[r²SCAN on HSE06 geometries] rutile TiO2 (P42/mnm), interstitial H, charge 0, spin 1/2, about C1 symmetry, nucleus: Ti with 6 O at 1.97 to 2.12 Å, with the most spin (remark: hardly checked against measurements for such a metal; much of the isotropic part may be the PAW potential's error; the orbital term is left out, and may be large; in a test radical the isotropic part was over 25% off the all-electron value): ⁴⁷Ti isotropic hyperfine coupling constant = 11.7 MHz
[HSE06 on r²SCAN geometries] amorphous In-Ga-Zn oxide (In:Ga:Zn = 1:1:4), In atom (bonded to 5 O; to 6 O without the defect; 3.83 Å from the defect) at an O vacancy holding two H (charge 0; as two H on metals; the missing O was bonded to 1 Ga and 2 Zn; nearest metals Zn at 1.8 Å, Zn at 1.9 Å, Ga at 2.4 Å, Zn at 3.3 Å and Ga at 3.3 Å) (remark: such values missed their lab check, which had only other elements; a learned potential made the glass; the sign means little, as η is near 1): nuclear quadrupole interaction constant C_Q(¹¹⁵In) = 239 MHz
[r²SCAN] amorphous InGaZnO₄ quenched at 270 K/ps, Ga atom (bonded to 4 O; 3.85 Å from the defect) at interstitial H (charge +1; as a hydroxyl; nearest metals Zn at 2.3 Å, In at 2.5 Å, Zn at 2.8 Å, In at 2.9 Å and Zn at 3.1 Å) (remark: not checked against measurements; a learned potential made the glass; without the cell's charged background, about 0.2 eV higher per unit of positive charge; with the core hole its sign may differ): ΔEB(Ga 1s, initial state) with respect to the pristine-film Ga average = -0.14 eV, initial-state ΔBE(Ga 1s) vs. the same atom without the defect = 0.07 eV
[harmonic transition-state theory on r²SCAN+rVV10//rev-vdW-DF2] the reaction Ti(CH3CH(CH3)O)3(CH3C(CH3)O)* → Ti(CH3CH(CH3)O)3* + CH3C(CH3)O* on Si-terminated C49-TiSi2(021) (axes a < c < b) (remark: the same calculation in rev-vdW-DF2 missed its lab check on barriers; the barrier may be too low, as DFT didn't follow the whole path): log10 k_fwd (s⁻¹) at 200 °C = -3.8, log10 k_fwd (s⁻¹) at 300 °C = -1.1, log10 k_fwd (s⁻¹) at 400 °C = 0.8